DFT results

| crystal | space group | case | method | remark | pair interaction energy E_int (negative values indicate attraction) [eV] |
|---|---|---|---|---|---|
| Ga6Al15Si2P19 | Cm, #8 | close pair | optPBE-vdW | doubtful: it includes the strain energy of another functional's geometry | -0.626 |
| In4Ga2B2As7N | Cm, #8 | far pair | PET-MAD-S 1.6 (machine-learned potential) | - | -0.039 |
| Mg9Zr3Zn2Cu22 | Cm, #8 | close pair | HISS | doubtful: it includes the strain energy of another functional's geometry | 0.009 |
| Ga6Al9As2P10Sb3 | C2, #5 | close pair | r2SCAN | doubtful: the reference from which the result counts may be unsound | 0.049 |
| Ag10FeCu5 | Cm | close pair | SevenNet-0 (machine-learned potential) | - | -0.443 |
| Ti7RhAl4C4 | P-3m1, #164 | middle pair | LDA | doubtful: it includes the strain energy of another functional's geometry | -0.214 |
| Mg4Al7Ge | C2, #5 | middle pair | r2SCAN | doubtful | 0.028 |
| ordered PtNi2Al2.5Ga0.5 | Imm2, #44 | middle pair | PET-MAD-S 1.6 (machine-learned potential) | - | 0.159 |
| Zr8ZnO9 | P1 | middle pair | r2SCAN | doubtful: the cell, or its vacuum, may be too small for this result | -0.073 |
| In4Al7GeP12 | P1, #1 | far pair | r2SCAN | doubtful: the reference from which the result counts may be unsound | -0.216 |
| LaZr7Si4 | Imma, #74 | far pair | PET-OMAD-S (machine-learned potential) | - | -0.062 |
| Hf5CdSi4 | Imma, #74 | far pair | MACE-MPA-0 (machine-learned potential) | - | 0.408 |
| Mg7BeC16 | Cm, #8 | close pair | AM05 | doubtful: it includes the strain energy of another functional's geometry | -0.565 |
| Ir4NbSn7 | Immm | close pair | PBEsol | doubtful | 0.183 |
| ordered Mg1.75Cd0.25Rh | C2, #5 | middle pair | LDA | doubtful: it includes the strain energy of another functional's geometry | 0.021 |
| Ta6SbAs8P3 | Cm, #8 | far pair | OFR2 | doubtful: it includes the strain energy of another functional's geometry | -0.031 |
| Zr7TaHg8 | C2/m, #12 | far pair | PBEsol | doubtful: the cell, or its vacuum, may be too small for this result | -0.035 |
| Fe8Pt7Sb | Fmmm, #69 | close pair | SevenNet-l3i5 (machine-learned potential) | - | 0.088 |
| Mg4FePt5Pd4 | Cc, #9 | far pair | HSE06 | doubtful: it includes the strain energy of another functional's geometry | 0.264 |
| Mg4Pd9AuP4 | Cmmm, #65 | middle pair | PET-MAD-S 1.6 (machine-learned potential) | - | -0.016 |
| Mg7BiTe8 | Cm | close pair | PET-OMat-S (machine-learned potential) | doubtful: the cell's symmetry or starting geometry may have kept it from a lower structure | -0.356 |
| TlPb5Sn2S4Se4 | P-1, #2 | far pair | vdW-DF-cx | doubtful: it includes the strain energy of another functional's geometry | -0.073 |
| La4Ni3CO7 | Cmme, #67 | close pair | PBEsol | doubtful | 0.026 |
| Y6Sc6ON11 | C2, #5 | middle pair | r2SCAN | doubtful: the reference from which the result counts may be unsound | 0.315 |